Q: What does DD-PBE0 on HSE06 geometries give for vanadium (V, which isn't a vacancy) on Si's site next to a vacancy of Si in 4H-SiC (space group P63mc) (4H polytype, charge -2, spin 1/2, on the hexagonal site of Si and the quasi-cubic site of Si, about C1 symmetry) (remark: the ground state is unsure)?
A: The total spin-up minus spin-down population of the C atoms is 0.99 electrons, the total spin-up minus spin-down population of the Si atoms is 0.05 electrons and the total spin-up minus spin-down population of the V atoms is -0.04 electrons.

Task: estimate the PBEsol on HSE06 geometries result for a substitutional Cr dopant (Cr_C) in C (carbon) (space group Fd-3m, #227) (0 charge state, spin-1, nearly tetrahedral (Td)).
Answer: total spin-up minus spin-down population of the C atoms 0.20 electrons and total spin-up minus spin-down population of the Cr atoms 1.80 electrons